Calculated properties

At the r2SCAN level, a Bi-on-Ge substitution (site 2 of 2) in Ge2La5Te [Fmmm] (1 in 8) shows a substitutional energy of 0.1 eV.
According to PBEsol, a Ba-on-Rb substitution in Cs3RbCu2As2 (cesium rubidium copper arsenide) [Pm] (1 in 4) has a substitutional energy of -0.1 eV.
At the PET-MAD-S 1.6 (machine-learned potential) level, a B-on-C substitution in AlC2Ti3 MAX phase (1 in 16) shows a substitutional energy of 1.6 eV.
According to AM05, a Ge-on-Ti substitution in antiferrodistortive O3SrTi (1 in 8) (remark: doubtful: it includes the strain energy of another functional's geometry) has a substitutional energy of 4.9 eV.
At the optPBE-vdW level, an Au-on-Ni substitution (site 2 of 3) in Ni8In2Bi intermetallic [P4/mmm] (1 in 32) (remark: doubtful: it includes the strain energy of another functional's geometry) shows a substitutional energy of 0.1 eV.
At the BLYP level, Cu substituting for Zn (site 4 of 5) in Mg3Zn5S5Se3 [Pm] (1 in 10) (remark: doubtful: it includes the strain energy of another functional's geometry) shows a substitutional energy of 1.8 eV.
According to PBEsol, a Cd-on-Si substitution in tetragonal Si2Y (1 in 20) has a substitutional energy of 0.2 eV.
According to rVV10, a Bi-on-Se substitution (site 5 of 5) in Pt3S3Se5Ti [Cm] (1 in 10) (remark: doubtful: it relaxed to a cell whose proportions differ from the given one's by over 8%) has a substitutional energy of 0.6 eV.
At the PBEsol level, Pb substituting for Si in YRuPdSi2 [I-4m2] (1 in 10) shows a substitutional energy of 2.7 eV.
At the SCAN+rVV10 level, a W-on-Ta substitution (site 2 of 2) in ordered Ta0.25Nb0.75P [Cm] (1 in 4) (remark: doubtful: it includes the strain energy of another functional's geometry) shows a substitutional energy of 1.2 eV.
At the r2SCAN+SOC level, a Si-on-Ge substitution (site 2 of 3) in LaYRh2Ge4 (lanthanum yttrium rhodium germanide) [C2/m] (1 in 16) (remark: doubtful: it includes the strain energy of another functional's geometry) shows a substitutional energy of 0.0 eV.
According to mBEEF, Si substituting for P in AgZnPS4 [I-4] (1 in 5) (remark: doubtful: it includes the strain energy of another functional's geometry) has a substitutional energy of -0.4 eV.
According to SOGGA, a Hg-on-Ag substitution (site 1 of 3) in CsAg3F6 (cesium silver fluoride) [P1] (1 in 9) (remark: doubtful: it includes the strain energy of another functional's geometry) has a substitutional energy of -0.5 eV.
According to HSE06, an O-on-N substitution (next to 6 Mo) in TiMo3N4 (titanium molybdenum nitride) [P6_3/mmc] (1 in 16) (remark: doubtful: it includes the strain energy of another functional's geometry) has a substitutional energy of -1.2 eV.
According to PET-OMAD-S (machine-learned potential), a S-on-Te substitution (site 2 of 7) in Ge5SeSn3Te7 [P1] (1 in 14) has a substitutional energy of -0.2 eV.
At the HSE06 level, a Se-on-Sb substitution in Ga4NP2Sb [Pmm2] (1 in 4) shows a substitutional energy of -1.2 eV.
According to PET-OMAD-S (machine-learned potential), a P-on-Se substitution (site 3 of 7) in ordered ZnS0.125Se0.875 [P3m1] (1 in 21) has a substitutional energy of 1.6 eV.
At the MACE-MPA-0 (machine-learned potential) level, a Co-on-Fe substitution (next to 4 Hf and 4 Zr) in ordered Hf0.75Zr0.25Fe [P4/mmm] (1 in 16) shows a substitutional energy of -0.3 eV.
According to LDA, a Na-on-Hg substitution in CuHg2GaSe4 (copper mercury gallium selenide) [I-42m] (1 in 8) (remark: doubtful: it includes the strain energy of another functional's geometry) has a substitutional energy of -0.9 eV.
According to r2SCAN, a Mn-on-Ag substitution (5-fold site) in triclinic Ag2Mo2O7 (1 in 8) has a substitutional energy of -2.2 eV.
According to MACE-MPA-0 (machine-learned potential), a Ti-on-Hf substitution in HfZrNbN3 (hafnium zirconium niobium nitride) [P-6m2] (1 in 8) has a substitutional energy of 0.2 eV.
At the optB88-vdW level, Be substituting for Al in Ga4AlAs5 [I-4] (1 in 4) (remark: doubtful: it includes the strain energy of another functional's geometry) shows a substitutional energy of 0.9 eV.
According to LDA, a Sn-on-Si substitution in Co2AlSi2 (cobalt aluminum silicide) [P-3m1] (1 in 18) (remark: doubtful: it includes the strain energy of another functional's geometry) has a substitutional energy of 1.6 eV.
According to BEEF-vdW, a Mn-on-Ge substitution in As4Cd2Ge [Pnma] (1 in 4) (remark: doubtful: it includes the strain energy of another functional's geometry) has a substitutional energy of 0.9 eV.
At the r2SCAN+D3(BJ)-ATM level, Ga substituting for Mg (site 1 of 2) in high-pressure clinoenstatite (MgSiO3) [C2/c] (1 in 12) shows a substitutional energy of 5.4 eV.
At the r2SCAN+rVV10 level, W substituting for Fe in L10 NiFe [P4/mmm] (1 in 16) shows a substitutional energy of 0.9 eV.
According to HSE06, P substituting for O (site 2 of 3) in CaSeO3 [P21/c] (1 in 24) has a substitutional energy of 5.4 eV.
At the r2SCAN level, a Sn-on-Al substitution (site 1 of 3) in La2PdCu3Al4 intermetallic [P-4m2] (1 in 16) shows a substitutional energy of -0.2 eV.
According to HSE06, an Au-on-P substitution in AgCu2PS4 [Pmn2_1] (1 in 4) has a substitutional energy of 4.2 eV.
According to PBEsol, a Nb-on-U substitution in UNi2 intermetallic [P6_3/mmc] (1 in 12) (remark: doubtful) has a substitutional energy of 0.3 eV.
At the AM05 level, Se substituting for P in K2AuP [Cmcm] (1 in 8) (remark: doubtful: it includes the strain energy of another functional's geometry) shows a substitutional energy of -0.3 eV.
According to MACE-MPA-0 (machine-learned potential), Sc substituting for Pd (4-fold site) in Pd2Si [P31m] (1 in 18) has a substitutional energy of 0.5 eV.